Calculated properties

crystal; space group; system; method; result
Ba2Si; Pnma; -; r²SCAN with HSE06 band edges; "p-type doping limit above the VBM -0.13 eV; n-type doping limit below the CBM -0.81 eV"
HfZrO4; Cmmm; (110) surface, ending in O over Hf, from the bulk band edges; DFT-HSE06; ionization potential 8.70 eV
O3-sodium ferrite(10-11); -; terminated by half a plane of Na over O; r²SCAN+U; "local magnetic moment of the topmost O atoms 0.32 μB; local magnetic moment of the topmost Fe atoms 3.87 μB"
K3Ag3As2; R-3m; Sr on Ag's site, in the growth that favours it most; r²SCAN+rVV10 with HSE06 band edges; E_form (E_F at midgap) 2.28 eV